When hexagonal tungsten digermanide in P6222 (on the lattice of CrGe2) is calculated with r²SCAN, the min. optical phonon freq. at Γ (imag. as negative) is 127.5 cm⁻¹.
When tetragonal Rh3Sn in I4/mmm (-3% biaxial strain in the (100) plane) is calculated with GGA-PBEsol, the min. optical phonon freq. at Γ (imag. as negative) is 142.5 cm⁻¹.
When PdPt2Bi2 in R-3m is calculated with SevenNet-0 (machine-learned potential), the min. optical phonon freq. at Γ (imag. as negative) is 63.22 cm⁻¹.
We ran LDA on cubic BaOsO3 and found that its min. optical phonon freq. at Γ (imag. as negative) is 131.5 cm⁻¹.